Computed values

At the r²SCAN on HSE06 geometries level, Sr substituting for Hf adjacent to Ta substituting for Hf in monoclinic HfO2 (charge -2, spin 1/2, about C1 symmetry, nucleus: Sr with 7 O at 2.28 to 2.47 Å, part of the defect, 3.32 Å from the atom with the most spin) shows a nuclear quadrupole coupling constant of ⁸⁷Sr of 42.7 MHz and a net unpaired spin inside the atomic Voronoi polyhedron of 0.001 electrons.

According to PBEsol on HSE06 geometries, Si substituting for La adjacent to Sr substituting for La in A-type La2O3 (charge +1, spin 1/2, about C1 symmetry, nucleus: Sr with 6 O at 2.40 to 2.78 Å, part of the defect, 5.51 Å from the atom with the most spin) (remark: a lower, rearranged state exists) has a nuclear quadrupole coupling constant of ⁸⁷Sr of 78.8 MHz and a net unpaired spin inside the atomic Voronoi polyhedron of 0.000 electrons.

At the r²SCAN on HSE06 geometries level, Sr substituting for Ga in beta-Ga2O3 (charge 0, spin 1/2, on the Ga site with 6 O at a mean 2.00 Å, about C1 symmetry, nucleus: Sr with 7 O at 2.25 to 2.95 Å, part of the defect, 2.39 Å from the atom with the most spin) (remark: a lower, rearranged state exists) shows a nuclear quadrupole coupling constant of ⁸⁷Sr of 77.7 MHz and a net unpaired spin inside the atomic Voronoi polyhedron of 0.011 electrons.

At the DD-PBE0 on HSE06 geometries level, Sr substituting for Al in 2H-AlN (charge +2, spin 3/2, about Cs symmetry, nucleus: Sr with 5 N at 2.26 to 2.93 Å, part of the defect, 2.3 Å from the atom with the most spin) (remark: the ground state is unsure; rough, as it's sensitive to the k-mesh) shows a nuclear quadrupole coupling constant of ⁸⁷Sr of -39.5 MHz.